* amorphous InGaZnO4 with a surface OH density of 6.9 nm⁻², surface Zn atom (bonded to 3 O, and to O of the adsorbate; 0.8 Å below the adsorbate-free surface's top heavy atom) beside intact adsorbed MoO2Cl2, coverage 0.86 × 10¹⁴ cm⁻²: r2SCAN on r2SCAN+rVV10 geometries (remark: one small patch, and a learned potential made the glass; the surface is metastable, as it has a lower form; partly dissociated, with a bond stretched by over 18%; at best metastable, as a reacted form is lower; a bond of the surface opens) Bader atomic charge q(Zn) in the electronic ground state 1.34 e, Bader charge of Zn with the core hole (hole charge included) 1.95 e